Computed values

Crystal, Symmetry, Theory, Remark, Hole conductivity effective mass (directional harmonic mean) [m_0]
CsTlBrF2, Imm2, PBEsol, -, 1.060
cubic perovskite NaTaO3, -, LDA, doubtful, 1.611